{"compound": "MFM capacitor at 0 V (ferroelectric: Pca21 Hf0.5Zr0.5O2 (111), both electrodes: Rh (111))", "system": "6 cation planes thick, ordered alloy, fcc Rh strained to fit the film, abrupt single-domain model, polarization counted from cubic fluorite, with 1/2 O added and 1/2 H added for each outermost cation at its top interface, polarized away from the top interface", "method": "RPBE on r2SCAN+rVV10 geometries", "remark": "the same calculation in HSE06 missed its lab check", "φBn at the interface where P points from the electrode into the film [eV]": 2.05, "electron Schottky barrier height with polarization pointing toward the interface [eV]": 1.99, "p-type SBH (polarization away from the interface) [eV]": 2.10, "p-type Schottky barrier with polarisation pointing towards the interface [eV]": 2.16}